Calculated properties

Calculations on MgYCu2 [Fm-3m] with PET-OMAD-S (machine-learned potential) yield an aggregate compressional wave velocity VP of 4.348 km/s, an aggregate shear-wave velocity VS of 2.110 km/s and an elastic Debye temperature θD of 270.9 K. Calculations on ordered Zn0.5Cd0.5AlAsO [P21] with GGA-PBEsol yield an aggregate compressional wave velocity VP of 4.819 km/s, an aggregate shear-wave velocity VS of 2.306 km/s and an elastic Debye temperature θD of 298.0 K. With GGA-PBEsol, we obtain for AsCo2S2Sb [P21] an aggregate compressional wave velocity VP of 6.353 km/s, an aggregate shear-wave velocity VS of 3.823 km/s and an elastic Debye temperature θD of 511.1 K. With SevenNet-l3i5 (machine-learned potential), we obtain for In2Ni [Fm-3m] an aggregate compressional wave velocity VP of 3.674 km/s, an aggregate shear-wave velocity VS of 1.678 km/s and an elastic Debye temperature θD of 206.4 K. With GGA-PBEsol, we obtain for Cd3Hg2MgSe2Te4 [P1] (remark: doubtful: it relaxed to a cell whose proportions differ from the given one's by over 8%) an aggregate compressional wave velocity VP of 3.163 km/s, an aggregate shear-wave velocity VS of 1.503 km/s and an elastic Debye temperature θD of 158.7 K. With GGA-PBEsol, we obtain for CuSbTe [Pmn21] an aggregate compressional wave velocity VP of 3.674 km/s, an aggregate shear-wave velocity VS of 1.734 km/s and an elastic Debye temperature θD of 203.7 K. Calculations on BiBr5INa2Tl [P1] with GGA-PBEsol yield an aggregate compressional wave velocity VP of 2.155 km/s, an aggregate shear-wave velocity VS of 1.012 km/s and an elastic Debye temperature θD of 104.1 K. With GGA-PBEsol, we obtain for Na4Ag2Br5Cl [Cmmm] an aggregate compressional wave velocity VP of 3.215 km/s, an aggregate shear-wave velocity VS of 1.675 km/s and an elastic Debye temperature θD of 192.9 K. With GGA-PBEsol, we obtain for ordered LaHf0.5Zr0.5NO2 [C2] an aggregate compressional wave velocity VP of 6.269 km/s, an aggregate shear-wave velocity VS of 3.451 km/s and an elastic Debye temperature θD of 477.6 K. With GGA-PBEsol, we obtain for Ni6TaV [Cmmm] an aggregate compressional wave velocity VP of 6.036 km/s, an aggregate shear-wave velocity VS of 3.198 km/s and an elastic Debye temperature θD of 473.4 K. Calculations on TiW3 [Fm-3m] with PET-OMAD-S (machine-learned potential) yield an aggregate compressional wave velocity VP of 4.573 km/s, an aggregate shear-wave velocity VS of 2.098 km/s and an elastic Debye temperature θD of 282.1 K. With MACE-MPA-0 (machine-learned potential), we obtain for AsKNaRb [F-43m] an aggregate compressional wave velocity VP of 2.952 km/s, an aggregate shear-wave velocity VS of 1.375 km/s and an elastic Debye temperature θD of 148.3 K.